DFT results

When the band of the rock of CH3 bonded to Si (the 2nd highest in wavenumber of 3 such; one mode per cell) at the reacting site after the step O-H* + SiMe3(NMe2) → O-SiMe2(NMe2)* + CH4 on amorphous SiO2 with 4.1 OH per nm² (1.5 nm² cell) is calculated with GGA-PBEsol (remark: not checked against measurements; one small patch, and a learned potential made the glass; the product may have lower forms), the IR intensity per cell from the dynamic dipole normal to the surface is 13 km/mol.